Within r2SCAN, InGa₆P₇ in R3m, No. 160 is found to have a formation energy per atom of -0.48 eV/atom.
Within vdW-DF3-opt2, Ag₂ZnSiS₂Se₂ in C2, No. 5 (remark: doubtful: it includes the strain energy of another functional's geometry) is found to have a formation energy per atom of -0.42 eV/atom.